Calculated properties

CH adsorbed on CO-precovered Ru(0001) with 3.9 CO per nm² (lateral cell area: 1.02 nm²) was studied in rev-vdW-DF2, where its Bader net charge Q_ads equals -0.49 e, its work-function difference between the surface with and without the adsorbate equals -0.14 eV and its highest unscaled harmonic adsorbate frequency ω_max equals 2941 cm-1.